Computed values

PBEsol gives a 2D slab of bismuth telluride (Bi2Te3) (in-plane ε_xx = ε_yy = -0.5%) a mean distance to the nearest neighbour of 3.076 Å, a height between the outermost atoms of 7.546 Å, a shortest distance from Te to its first shell of neighbours of 3.039 Å and a longest distance from Te to its first shell of neighbours of 3.225 Å. PBE gives GaSb [P4/mmm] (on the lattice of AlSb) a mean distance to the nearest neighbour of 3.091 Å and a mean distance from the Ga site to its 14 nearest neighbours of 3.294 Å.